DFT results

- Ti2CBi [R-3m]: r2SCAN meta-GGA Bi 6p electron count per atom (filled states) 3.5, bismuth 6p band centre (filled states only, Fermi level at zero) -3.73 eV
- ZrNbCr [Imma]: r2SCAN meta-GGA Zr 4d electron count per atom (filled states) 2.9, zirconium 4d band centre (filled states only, Fermi level at zero) -1.34 eV, Nb 4d electron count per atom (filled states) 4.4, niobium 4d band centre (filled states only, Fermi level at zero) -1.67 eV, Cr 3d electron count per atom (filled states) 5.0, chromium 3d band centre (filled states only, Fermi level at zero) -1.81 eV
- LiLaGe [P-62m]: r2SCAN meta-GGA La 5d electron count per atom (filled states) 2.1, lanthanum 5d band centre (filled states only, Fermi level at zero) -1.70 eV, La 4f electron count per atom (filled states) 0.2, lanthanum 4f band centre (filled states only, Fermi level at zero) -0.95 eV, Ge 4s electron count per atom (filled states) 1.4, germanium 4s band centre (filled states only, Fermi level at zero) -7.49 eV
- Sc4SiAsS2 [P2/m]: r2SCAN meta-GGA Sc 3d electron count per atom (filled states) 1.8, scandium 3d band centre (filled states only, Fermi level at zero) -3.09 eV, Si 3p electron count per atom (filled states) 3.4, silicon 3p band centre (filled states only, Fermi level at zero) -2.08 eV, As 4s electron count per atom (filled states) 1.6, arsenic 4s band centre (filled states only, Fermi level at zero) -11.45 eV
- MnCu3Zn6 [P21/m]: r2SCAN meta-GGA Mn 3d electron count per atom (filled states) 5.7, manganese 3d band centre (filled states only, Fermi level at zero) -3.29 eV, Cu 3d electron count per atom (filled states) 9.8, copper 3d band centre (filled states only, Fermi level at zero) -3.37 eV, Zn 3d electron count per atom (filled states) 10, zinc 3d band centre (filled states only, Fermi level at zero) -7.79 eV
- ScNiGe2 [R-3m]: r2SCAN meta-GGA Ge 4p electron count per atom (filled states) 3.0, germanium 4p band centre (filled states only, Fermi level at zero) -3.80 eV
- SnGe2Te3 [P-3m1]: r2SCAN+rVV10 Te 5s electron count per atom (filled states) 1.8, occupied Te 5s band center relative to the valence band maximum -11.83 eV, Te 5p electron count per atom (filled states) 4.2, occupied Te 5p band center relative to the valence band maximum -3.45 eV
- AgSO4 [P-1]: r2SCAN meta-GGA Ag 4d electron count per atom (filled states) 9.4, occupied Ag 4d band center relative to the valence band maximum -2.83 eV, S 3p electron count per atom (filled states) 1.2, occupied S 3p band center relative to the valence band maximum -6.79 eV, O 2p electron count per atom (filled states) 4.8, occupied O 2p band center relative to the valence band maximum -3.66 eV
- Tl3IBr2 [P-3m1]: r2SCAN+rVV10 Tl 6s electron count per atom (filled states) 2.0, occupied Tl 6s band center relative to the valence band maximum -4.07 eV, Tl 6p electron count per atom (filled states) 0.9, I 5p electron count per atom (filled states) 5.2, occupied I 5p band center relative to the valence band maximum -1.61 eV, Br 4p electron count per atom (filled states) 5.4
- La7Bi2SbN2 [I4/mmm]: r2SCAN+rVV10 N 2p electron count per atom (filled states) 3.8, nitrogen 2p band centre (filled states only, Fermi level at zero) -3.42 eV
- Li(O2)4 [R-3m]: r2SCAN meta-GGA O 2p electron count per atom (filled states) 3.9, oxygen 2p band centre (filled states only, Fermi level at zero) -6.23 eV
- Na3Ce2VSe6 [C2/m]: r2SCAN+rVV10 Ce 5d electron count per atom (filled states) 2.0, Ce 4f electron count per atom (filled states) 1.2, cerium 4f band centre (filled states only, Fermi level at zero) -0.57 eV, V 3d electron count per atom (filled states) 3.7, vanadium 3d band centre (filled states only, Fermi level at zero) -0.91 eV, Se 4p electron count per atom (filled states) 4.8
- Ce2Pt2Cd [P4/mbm]: r2SCAN meta-GGA Cd 4d electron count per atom (filled states) 9.9, cadmium 4d band centre (filled states only, Fermi level at zero) -8.89 eV
- CaPd3P [P4/nmm]: r2SCAN meta-GGA Pd 4d electron count per atom (filled states) 9.4, palladium 4d band centre (filled states only, Fermi level at zero) -3.10 eV, P 3p electron count per atom (filled states) 3.8, phosphorus 3p band centre (filled states only, Fermi level at zero) -4.30 eV
- ErFe6Sn6 [Cmcm]: r2SCAN meta-GGA Sn 5p electron count per atom (filled states) 2.9, tin 5p band centre (filled states only, Fermi level at zero) -3.86 eV
- MgRu2Si2 [P4/mbm]: r2SCAN meta-GGA Ru 4d electron count per atom (filled states) 7.7, ruthenium 4d band centre (filled states only, Fermi level at zero) -3.01 eV, Si 3p electron count per atom (filled states) 2.8, silicon 3p band centre (filled states only, Fermi level at zero) -4.79 eV